Simulation summary

We ran RPBE at r2SCAN's lattice on the chlorine-scandium pair (Cl_C–Sc_Si) in 4H-carborundum (4H polytype, charge -2, C1 symmetry, atom: the defect's Cl, with 3 Si and 1 Sc as neighbours) and found that its highest local vibrational mode (LVM) frequency with only this atom allowed to move is 353 cm-1.